| formula | case | method | remark | thermochemical threshold at 0 K [eV] |
|---|---|---|---|---|
| the gas-phase dissociative ionization e⁻ + SiHFBr2 → SiFBr2⁺ + H + 2 e⁻ | - | ωB97M-V//ωB97X-D3(BJ) | not checked against measurements | 11.74 |
| gas-phase dissociative ionization e⁻ + Ir(iPr-amd) → Ir + iPr-amd⁺ (rearranged) + 2 e⁻ | iPr-amd: N,N'-diisopropylacetamidinato | r2SCAN-D4//ωB97X-D3(BJ) | not checked against measurements; includes a large, rough spin-orbit shift | 8.89 |
| fragmentation of gaseous V(SiH3)Cl3 into VCl3 and SiH3⁻ upon electron capture | - | ωB97M-V//ωB97X-D3(BJ) | not checked against measurements | -0.09 |
| dissociative electron attachment to gas-phase Te(OH)2 producing Te(OH)⁻ and OH | - | PBE0-D3(BJ)//ωB97X-D3(BJ) | not checked against measurements | 1.02 |
| gas-phase dissociative ionization e⁻ + IMe → C4H5N2 (SMILES C[N+]1=[C-][N]C=C1) + CH3⁺ + 2 e⁻ | parent molecule: 1,3-dimethylimidazol-2-ylidene | r2SCAN-D4//ωB97X-D3(BJ) | - | 13.01 |
| gas-phase dissociative ionization e⁻ + Si(allyl)F3 → Si(allyl)F2 + F⁺ + 2 e⁻ | - | ωB97M-V//ωB97X-D3(BJ) | not checked against measurements | 24.16 |
| reaction As(SH)2(g) + e⁻ → As(SH)⁺(g) + SH(g) + 2e⁻ | - | r2SCAN-D4//ωB97X-D3(BJ) | not checked against measurements | 10.80 |
| dissociative ionization of gaseous FeBr2(CO)2 into FeBr(CO)2 + Br⁺ + 2 e⁻ by electron impact | - | ωB97M-V//ωB97X-D3(BJ) | not checked against measurements; a ground state's spin is unsure | 14.48 |
| Cl-atom loss on electron ionization of gaseous CuCl(PH3) (products: Cu(PH3)⁺ + Cl + 2 e⁻) | - | r2SCAN-D4//ωB97X-D3(BJ) | not checked against measurements | 11.15 |
| gas-phase dissociative electron attachment e⁻ + AlH(SiMe3) → AlH⁻ + SiMe3 | - | B2GP-PLYP-D3(BJ)//ωB97X-D3(BJ) | not checked against measurements | 1.42 |
| gas-phase dissociative electron attachment e⁻ + ZnH(OMe) → Zn(OMe) + H⁻ | - | B2GP-PLYP-D3(BJ)//ωB97X-D3(BJ) | not checked against measurements | 2.85 |
| dipolar dissociation (DD) of an isolated CHF2OCH3 molecule by electron impact to give CHF2⁻ and isomerized OCH3⁺ | parent molecule: difluoromethyl methyl ether | CCSD(T)//ωB97X-D3(BJ) | not checked against measurements | 10.78 |
| dissociative ionization of gaseous LuBr3 into LuBr2 + Br⁺ + 2 e⁻ by electron impact | - | B2GP-PLYP-D3(BJ)//ωB97X-D3(BJ) | not checked against measurements | 16.21 |
| gas-phase dissociative electron attachment e⁻ + B(CH2SiMe3)Cl2 → B(CH2SiMe3)Cl⁻ + Cl | - | PBE0-D3(BJ)//ωB97X-D3(BJ) | not checked against measurements | 4.68 |
| dissociative electron attachment to gas-phase SnF(NH2)2 producing SnF(NH2)⁻ and NH2 | - | PBE0-D3(BJ)//ωB97X-D3(BJ) | not checked against measurements | 0.57 |
| TaH2⁻ formation by electron attachment to gas-phase Ta(O)H2 with loss of a neutral oxygen atom | - | r2SCAN-D4//ωB97X-D3(BJ) | not checked against measurements; a ground state's spin is unsure | 7.82 |
| gas-phase dissociative electron attachment e⁻ + GaMe2I → GaMeI + CH3⁻ | - | B2GP-PLYP-D3(BJ)//ωB97X-D3(BJ) | not checked against measurements | 3.12 |
| ZrHF2⁻ formation by electron attachment to gas-phase ZrHF3 with loss of a neutral fluorine atom | - | ωB97M-V//ωB97X-D3(BJ) | not checked against measurements | 6.01 |
| gas-phase ion-pair formation e⁻ + Ta(NtBu)H2 → Ta(NtBu)H⁺ + H⁻ + e⁻ | - | B2GP-PLYP-D3(BJ)//ωB97X-D3(BJ) | not checked against measurements | 9.17 |
| the gas-phase ion-pair formation e⁻ + SnMe2(OH) → SnMe(OH)⁺ + CH3⁻ + e⁻ | - | CCSD(T)//ωB97X-D3(BJ) | not checked against measurements | 9.47 |
| the gas-phase dissociative electron attachment e⁻ + SnCl4(PH3) → SnCl4⁻ + PH3 | - | r2SCAN-D4//ωB97X-D3(BJ) | not checked against measurements | -2.45 |
| the gas-phase dissociative ionization e⁻ + CH2=CHCN → C2H3 + CN⁺ + 2 e⁻ | parent molecule: acrylonitrile | B2GP-PLYP-D3(BJ)//ωB97X-D3(BJ) | this method's mean absolute error is over its lab check's limit | 19.84 |
| dissociative ionization of gaseous SnOF into SnO + F⁺ + 2 e⁻ by electron impact | - | CCSD(T)//ωB97X-D3(BJ) | not checked against measurements | 20.14 |
| the gas-phase dissociative ionization e⁻ + Se(SiMe3)Cl → SeCl⁺ + SiMe3 + 2 e⁻ | - | CCSD(T)//ωB97X-D3(BJ) | not checked against measurements | 12.72 |
| dissociative ionization of gaseous IrCl(OH) into Ir(OH) + Cl⁺ + 2 e⁻ by electron impact | - | ωB97M-V//ωB97X-D3(BJ) | not checked against measurements | 17.01 |
| gas-phase dissociative electron attachment e⁻ + GaMe2(iPr) → GaMe(iPr) + CH3⁻ | - | B2GP-PLYP-D3(BJ)//ωB97X-D3(BJ) | not checked against measurements | 3.20 |
| dissociative electron ionisation of isolated Si(SiH3) (products: Si⁺, SiH3, 2 e⁻) | - | ωB97M-V//ωB97X-D3(BJ) | not checked against measurements | 10.43 |
| the gas-phase dissociative electron attachment e⁻ + AlH(PH3) → Al(PH3)⁻ + H | - | r2SCAN-D4//ωB97X-D3(BJ) | not checked against measurements | 2.14 |
| YCl2(AsH3) + Cl⁻ channel of DEA to gaseous YCl3(AsH3) | - | B2GP-PLYP-D3(BJ)//ωB97X-D3(BJ) | not checked against measurements | 2.23 |
| gas-phase ion-pair formation e⁻ + NiPr2 → NiPr⁺ (rearranged) + iPr⁻ + e⁻ | parent molecule: diisopropylaminyl radical | B2GP-PLYP-D3(BJ)//ωB97X-D3(BJ) | not checked against measurements | 9.74 |
| CrOF3 + F⁻ channel of DEA to gaseous CrOF4 | - | B2GP-PLYP-D3(BJ)//ωB97X-D3(BJ) | not checked against measurements; the double hybrid and the other functionals disagree; spin-contaminated | 0.69 |
| CrCl + Cl⁻ channel of DEA to gaseous CrCl2 | - | B2GP-PLYP-D3(BJ)//ωB97X-D3(BJ) | not checked against measurements | 0.24 |